r²SCAN+rVV10//rev-vdW-DF2 run on bulk solid HgI2, molecular crystal, space group Cmc21, 2 formula units per primitive cell (remark: the same calculation in rev-vdW-DF2 missed its lab check on differences between like compounds; melting and decomposition are ignored) finished: log10 of the vapor pressure in Pa (25 °C) = -2.4, log10 of the vapor pressure in Pa (100 °C) = 0.6, log10 of the vapor pressure in Pa (150 °C) = 2.0, log10 of the vapor pressure in Pa (200 °C) = 3.1, sublimation temperature at a vapor pressure of 1 Torr = 426 K
harmonic transition-state theory on optB88-vdW//rev-vdW-DF2 run on adsorbed MoBr4 + adsorbed Si → adsorbed MoBr3 + adsorbed SiBr on Si-terminated tetragonal MoSi2(112) (remark: the same calculation in rev-vdW-DF2 missed its lab check on barriers; a lower path, on which other bonds change too, may exist) finished: log10 of the forward rate constant in s⁻¹ (200 °C, per site at unit coverages) = 3.0, log10 of the forward rate constant in s⁻¹ (300 °C, per site at unit coverages) = 4.7, log10 of the forward rate constant in s⁻¹ (400 °C, per site at unit coverages) = 5.8
DFT (r2SCAN) run on beta-Si3N4 [P63/m], complex of silicon-site boron and silicon-site carbon (B_Si–C_Si), charge 0, C1 symmetry, local vibrational mode: the highest of 5, mainly a stretch of N-C finished: harmonic wavenumber = 1353 cm-1, harmonic wavenumber (¹³C in place of ¹²C at the defect's C) = 1322 cm-1, harmonic wavenumber (¹⁵N in place of ¹⁴N at an N 1.34 Å from the defect's C) = 1340 cm-1
ωB97M-V//ωB97X-D3(BJ) run on gas-phase dissociation tBuCl⁺ → tBu + Cl⁺, parent molecule: tert-butyl chloride (remark: not checked against measurements; the ion is at best metastable) finished: dissociation energy at 0 K = 6.28 eV
DD-PBE0 on HSE06 geometries run on low quartz (SiO2), interstitial nitrogen (N_i), charge -2, spin 1/2, about C1 symmetry, nucleus: Si with 4 O at 1.58 to 1.63 Å, 4.13 Å from the atom with the most spin (remark: this charge is never the stable one) finished: net spin on the atom (in its Voronoi cell) = 0.000 electrons
CCSD(T)//ωB97X-D3(BJ) run on H⁻ + HfF2⁺ ion-pair channel of gas-phase HfHF2 under electron impact (remark: not checked against measurements) finished: thermochemical threshold energy at 0 K = 9.94 eV
HSE06 on r²SCAN geometries run on amorphous InGaZnO4 quenched at 3 K/ps, In atom (bonded to 5 O; 2.57 Å from the defect) at an O vacancy (charge +2; the missing O was bonded to 2 In and 1 Ga; nearest metals In at 2.5 Å, In at 2.6 Å, Ga at 2.6 Å, Ga at 3.2 Å and Zn at 3.2 Å) (remark: such values missed their lab check, which had only other elements; a learned potential made the glass; the sign means little, as η is near 1) finished: quadrupole coupling C_Q of ¹¹⁵In = 279 MHz
r²SCAN+rVV10 run on free-standing (001) slab of tetragonal (P42/nmc) HfO2 with 6 cation layers, indexed on a 3.6 × 3.6 × 5.2 Å cell, with 2 HF taken up on each face per 25 Å² cell (remark: not checked against measurements; it may have no barrier to the lower form; only metastable) finished: mean cation Bader charge in cation layer 1 (counted from the surface, mean of both faces) = 2.67 e, mean cation Bader charge in cation layer 2 (counted from the surface, mean of both faces) = 2.69 e, mean cation Bader charge in cation layer 3 (counted from the surface, mean of both faces) = 2.67 e
transition-state theory on r²SCAN+rVV10 (no better than guessing on published processes) run on bare W(110) versus amorphous SiO2 with 4.1 OH per nm², initial uptake of tricarbonyl(trimethylenemethane)ruthenium with no inhibitor, precursor at 10 Pa (remark: this method missed its lab check on sticking probabilities; first steps on ideal surfaces, not a film's selectivity; one patch of a glass that a learned potential made; the limits are for a further step that takes 1 s or no time; the reference surface relaxed to a lower form; the slab has a lower form; this approach missed its lab check on selectivity; uptake on W(110) may be too high) finished: lower limit of log10 of the uptake rate on W(110) over that on SiO2 (250 °C) = 7.3, lower limit of log10 of the uptake rate on W(110) over that on SiO2 (350 °C) = 7.0, upper limit of log10 of the uptake rate on W(110) over that on SiO2 (250 °C) = 8.8, upper limit of log10 of the uptake rate on W(110) over that on SiO2 (350 °C) = 10.3
rev-vdW-DF2 run on PF3 adsorbed on Mo(110) (remark: this method missed its lab check on binding energies) finished: harmonic free energy of adsorption at 10 Pa (200 °C) = -0.29 eV, harmonic free energy of adsorption at 10 Pa (300 °C) = -0.04 eV, harmonic free energy of adsorption at 10 Pa (400 °C) = 0.20 eV
harmonic transition-state theory on r²SCAN+rVV10//rev-vdW-DF2 run on surface reaction NH3(ads) + O(ads) → NH2(ads) + OH(ads) on Ru(0001) bearing 11.8 preadsorbed O per nm², 1.02 nm² cell (remark: the same calculation in rev-vdW-DF2 missed its lab check on clean surfaces' barriers) finished: log10 of the forward rate constant in s⁻¹ (200 °C, per site at unit coverages) = -6.5, log10 of the forward rate constant in s⁻¹ (300 °C, per site at unit coverages) = -3.1, log10 of the forward rate constant in s⁻¹ (400 °C, per site at unit coverages) = -0.8, log10 of the backward rate constant in s⁻¹ (300 °C, per site at unit coverages) = 5.1
ωB97X-D3(BJ) run on gaseous La(SH)2⁻, singlet, anion of: bis(sulfanyl)lanthanum (remark: a ground state's spin is unsure) finished: zero-point energy = 0.449 eV, lowest harmonic wavenumber = 53 cm-1, highest harmonic wavenumber = 2621 cm-1
transition-state theory on r²SCAN+rVV10 run on a-Al2O3 (7.2 OH/nm²), reaction O-H* + Mo(MeCp)(CO)2(NO) → O-Mo(CO)2(NO)* + MeCpH (Mo(MeCp)(CO)2(NO) = dicarbonyl(methylcyclopentadienyl)(nitrosyl)molybdenum) at a full inhibitor layer of aniline (bound by aniline + OH* → C6H6N* + H2O; 4.5 per nm²), less one molecule per cell,, 1.11 nm² cell, gas at 10 Pa (remark: not checked against measurements; from a constrained structure, not a true saddle; one patch of a glass that a learned potential made; the final products' energy is unknown; the slab has a lower form; with estimated vibrations) finished: log10 of the net rate per site in s⁻¹, ignoring competing reactions (150 °C) = -51.6, log10 of the net rate per site in s⁻¹, ignoring competing reactions (250 °C) = -42.2, log10 of the net rate per site in s⁻¹, ignoring competing reactions (350 °C) = -35.7
PBE0-D3(BJ)//ωB97X-D3(BJ) run on Cl⁻ + Ti(NH2)⁺ ion-pair channel of gas-phase TiCl(NH2) under electron impact (remark: not checked against measurements) finished: thermochemical threshold energy at 0 K = 7.78 eV
r²SCAN+rVV10 run on P21/c monoclinic ZrO2 with 6.25% Ga and 6.25% Sc cation-site substitution and 3.12% compensating O-site vacancies, stress-free, one quasi-random Zr28Ga2Sc2O62 cell finished: effective coordination number of O = 3.4, mean bond length of O = 2.123 Å
DFT (r2SCAN) run on diamond cubic Si [Fd-3m], Fe on Si's site, net spin 4 μB at charge 0 and 5 μB at charge -1 (remark: the spin is unsure; such energies were too low in their lab check) finished: vertical emission energy if radiative (electron capture at charge 0) = 0.35 eV, vertical photoionization energy (electron release from charge -1) = 0.47 eV, vertical emission energy if radiative (hole capture at charge -1) = 0.30 eV, vertical photoionization energy (hole release from charge 0) = 0.42 eV